Task: estimate the r2SCAN+rVV10 result for AlCl3 adsorbed on hydroxylated monoclinic ZrO2(-111), with 4.5 bridging OH per nm² (coverage 0.75 per nm², intact) (remark: a bond of the surface opens).
Answer: minimum Cl-Zr distance between adsorbate Cl and surface Zr 2.70 Å, minimum Al-O distance between adsorbate Al and surface O 1.80 Å, d_min(H···Cl) for O-H···Cl hydrogen bonds donated by the surface 2.39 Å and largest Δd(Al-Cl) on adsorption 0.212 Å